Calculated properties

According to DFT-r2SCAN, hexagonal Au₅Ba in P6/mmm has an electrons per atom (filled shells, Ba 5p) of 6.0, a band centre from the Fermi level (filled shells, Ba 5p) of -13.95 eV, an electrons per atom (filled shells, Au 5d) of 9.8 and a band centre from the Fermi level (filled shells, Au 5d) of -4.56 eV.
At the DFT-r2SCAN level, tetragonal PdIrP in P4/nmm shows an absorption of a small sphere in water (400 to 700 nm) of 13 μm²/μm³ and an absorption of a small sphere in water (700 to 1350 nm) of 3.8 μm²/μm³.
At the r2SCAN+rVV10 level, orthorhombic Ac₂OTe₂ in Ibam shows a nearest neighbours (Ac–O) of 2.50 Å and a nearest neighbours (Ac–Te) of 3.39 Å.
According to DFT-r2SCAN, orthorhombic Pd₄NiCo in Cmmm has a quadrupole coupling size (Ni) of 13.9 MHz and a highest NQR line (Ni) of 7.67 MHz.
According to DFT-r2SCAN, monoclinic Pt₄Pd₅Fe₂ in P2/m has a magnetisation of 0.67 T and a spin polarisation at Fermi level of -38 %.
At the DFT-r2SCAN level, monoclinic Sc₄NS in C2/m shows a permittivity at 633 nm (ε1) of -1.8 and a permittivity at 633 nm (ε2) of 14.
At the r2SCAN+U level, Co3O2F4 in P-1 shows an electron density of states mass of 16 m_e, an effective density of conduction states at 300 K of 1.6e+21 per cm³, a distance to the next conduction band of its spin of 0.07 eV, a distance to the conduction bottom of the other spin of 0.35 eV, a hole mass of 9.3 m_e and a hole density of states mass of 5.4 m_e.
According to DFT-r2SCAN, SrGe(PO4)2 in C2/m has an electrons per atom (filled shells, Ge 4s) of 0.6, a band centre from the valence band top (filled shells, Ge 4s) of -9.70 eV, an electrons per atom (filled shells, Ge 4p) of 1.0, a band centre from the valence band top (filled shells, Ge 4p) of -6.66 eV, an electrons per atom (filled shells, P 3p) of 1.1 and a band centre from the valence band top (filled shells, P 3p) of -5.19 eV.